Calculated properties

At the r²SCAN+rVV10 level, the reaction Si-O + H2S → Si-SH + H-O of one molecule with one Si-O bond in Si27C18O45H54 supercell representing low-k OSG (SiCOH) with 2 terminal methyls per 3 Si (pre-reaction complex at one representative 1.62 Å Si–O bond, attacked Si coordinated by 3 O and 1 C, leaving O by 2 Si, Si–O–Si angle 150°) (remark: the glass is a bond-switching model) shows a Si–O distance (attacked atom to leaving atom) of 1.62 angstrom, a separation between the Si under attack and the incoming molecule's S of 5.52 angstrom, a distance between the S of the molecule and the transferred H of 1.34 angstrom and a leaving O–transferred H separation of 3.52 angstrom.